Calculated properties

We ran r2SCAN+rVV10 shifted to the HSE06 gap on C10H12I2N2 (No. 2) and found that its refractive index at long wavelengths is 1.91, its electronic permittivity is 3.64, its refractive index at 589 nm is 1.98, its birefringence at long wavelengths is 0.311, its birefringence at 589 nm is 0.368 and its Abbe number is 16.
As measured, Cu3AsS4 (Pmn21) has a refractive index of 3.089 (enargite, middle principal value). We ran r2SCAN shifted to the HSE06 gap on Cu3AsS4 (No. 31) and found that its refractive index at long wavelengths is 3.30, its electronic permittivity is 10.9, its refractive index at 589 nm is 3.33, its birefringence at long wavelengths is 0.067, its birefringence at 589 nm is 0.408 and its onset of direct absorption at 1 per μm is 0.97 eV.
When C21H44LiN3Si2 (P1) is calculated with r2SCAN+rVV10 shifted to the HSE06 gap, the refractive index at long wavelengths is 1.60, the electronic permittivity is 2.55, the refractive index at 589 nm is 1.61, the birefringence at long wavelengths is 0.010, the birefringence at 589 nm is 0.010 and the Abbe number is 55.
We ran r2SCAN+U shifted to the HSE06 gap on ZnMnSi2O6 (No. 15) and found that its refractive index at long wavelengths is 1.69, its electronic permittivity is 2.87, its refractive index at 589 nm is 1.71, its birefringence at long wavelengths is 0.040, its birefringence at 589 nm is 0.042 and its Abbe number is 60.